clean Mo(110) + 4.8 Cl/nm², recoil ejection of MoCl2 from the surface, MoCl2 incl. shared ligands, outward surface-normal recoil of 9.885 eV (one trajectory), 10 Mo-Mo and 4 Cl-Mo surface bonds, Mo 1.82 Å below the top atom, 0.84 nm² cell, 0 K by r2SCAN molecular dynamics => kinetic energy of MoCl2 along the surface normal at t = 197.96 fs 0.61 eV, kinetic energy of MoCl2 along the surface normal at t = 264.94 fs 0.40 eV